{"formula": "Ir(acac)3* ⟶ Ir(CH3C(O)CC(CH3)O)(acac)2* + H* over Ir(111) at a precoverage of 3.7 CH3 nm⁻²", "case": "1.61 nm² cell, acac: acetylacetonate", "xc": "harmonic transition-state theory on optB88-vdW//rev-vdW-DF2", "remark": "the same calculation in rev-vdW-DF2 missed its lab check on clean surfaces' barriers; any barrier to entering the layer is left out; may be too fast, as any rise to the separated fragments isn't counted", "base-10 logarithm of the reaction probability per incident gas molecule at 300 °C, if not blocked by the layer": -0.2}
{"formula": "reaction Ru(dmbd)(CO)3* → Ru(dmbd)(CO)2* + CO* on Ru(10-15) precovered with 5.9 NH per nm²", "case": "1.69 nm² cell, dmbd: 2,3-dimethylbutadiene", "xc": "harmonic transition-state theory on optB88-vdW//rev-vdW-DF2", "remark": "the same calculation in rev-vdW-DF2 missed its lab check on clean surfaces' barriers; the barrier may be far too high, as the path may not begin at the reactant's lowest pose; the layer rearranges into a higher form than its reference, and a lower one may exist; the search may have missed a lower arrangement of the layer; the barrier may be far too high, as the top wasn't joined to the reactant; no saddle, as the path falls straight to the products; may be too fast, as any rise to the separated fragments isn't counted", "base-10 logarithm of the reaction probability per incident gas molecule at 300 °C, if not blocked by the layer": 0.0}
{"formula": "surface reaction CH3CH2OH(ads) → CH2CH2OH(ads) + H(ads) on Rh(111) precovered with 1.9 ethylcyclopentadienyl groups per nm²", "case": "1.57 nm² cell", "xc": "harmonic transition-state theory on rev-vdW-DF2", "remark": "this method missed its lab check on clean surfaces' barriers; any barrier to entering the layer is left out", "base-10 logarithm of the reaction probability per incident gas molecule at 300 °C, if not blocked by the layer": -4.9}
{"formula": "bond-breaking step MoBr4* → MoBr3* + bromine adatom on molybdenum (110) with a preadsorbed C2H5 density of 3.6 nm⁻²", "case": "1.12 nm² cell", "xc": "harmonic transition-state theory on rev-vdW-DF2", "remark": "this method missed its lab check on clean surfaces' barriers; the saddle has no imaginary mode on a rigid slab; an earlier saddle may be higher; may be too fast, as any rise to the separated fragments isn't counted; further bonds break past the saddle", "base-10 logarithm of the reaction probability per incident gas molecule at 300 °C, if not blocked by the layer": 0.0}